DFT results

According to DD-r²SCANH with spin-orbit coupling, molybdenum difluoride dioxide (Cc, monoclinic) has an excess of the smallest direct bandgap over the fundamental bandgap at the DD-r2SCANH level of 0.00 eV.
At the DD-r²SCANH with spin-orbit coupling level, LiBi(CO3)2 (P21/m) shows an excess of the smallest direct bandgap over the fundamental bandgap at the DD-r2SCANH level of 0.00 eV.
At the DD-r²SCANH with spin-orbit coupling level, the thallium lead niobium oxide TlPb$_2$Nb$_3$O$_{10}$ (Pmc2$_1$, orthorhombic) shows an excess of the smallest direct bandgap over the fundamental bandgap at the DD-r2SCANH level of 0.93 eV.
According to DD-r²SCANH with spin-orbit coupling, barium zinc fluoride (I4$_1$/a, tetragonal) has an excess of the smallest direct bandgap over the fundamental bandgap at the DD-r2SCANH level of 0.00 eV.
According to DD-r²SCANH with spin-orbit coupling, the radium lead tungsten oxide RaPbW$_2$O$_8$ (I-4, tetragonal) has an excess of the smallest direct bandgap over the fundamental bandgap at the DD-r2SCANH level of 0.26 eV.
At the DD-r²SCANH with spin-orbit coupling level, AsPO$_4$ (P2$_1$, monoclinic) shows an excess of the smallest direct bandgap over the fundamental bandgap at the DD-r2SCANH level of 0.21 eV.
According to DD-r²SCANH with spin-orbit coupling, HgAsO$_3$ (P-31m, trigonal) has an excess of the smallest direct bandgap over the fundamental bandgap at the DD-r2SCANH level of 0.33 eV.
According to DD-r²SCANH with spin-orbit coupling, Li2CdSe2 (R3m) has an excess of the smallest direct bandgap over the fundamental bandgap at the DD-r2SCANH level of 0.00 eV.